{"formula": "Ge2 Pb3 Si4 Sn3", "sg": "Cm", "xc": "GGA-PBEsol", "formation energy from the elements [eV atom⁻¹]": 0.2}
{"formula": "CaMg3O4", "sg": "Cmmm", "xc": "MACE-MPA-0 (machine-learned potential)", "formation energy from the elements [eV atom⁻¹]": -2.8}
{"formula": "Ta5NbN6", "sg": "Imm2", "xc": "r²SCAN", "formation energy from the elements [eV atom⁻¹]": -1.4}
{"formula": "HfZr3H8", "sg": "I4/mmm", "xc": "GGA-PBEsol", "formation energy from the elements [eV atom⁻¹]": -0.7}
{"formula": "Hg6 S1 Te5", "sg": "C222", "xc": "DFT-LDA", "remark": "doubtful: it includes the strain energy of another functional's geometry", "formation energy from the elements [eV atom⁻¹]": -0.1}
{"formula": "Al1 In2 N4 Sc1", "sg": "Amm2", "xc": "r²SCAN", "formation energy from the elements [eV atom⁻¹]": -0.9}
{"formula": "TiPt", "sg": "P21/m", "xc": "HSE", "formation energy from the elements [eV atom⁻¹]": -1.0}
{"formula": "In6P3BiSb2", "sg": "P3m1", "xc": "r2SCAN+rVV10", "remark": "doubtful: it includes the strain energy of another functional's geometry", "formation energy from the elements [eV atom⁻¹]": -0.2}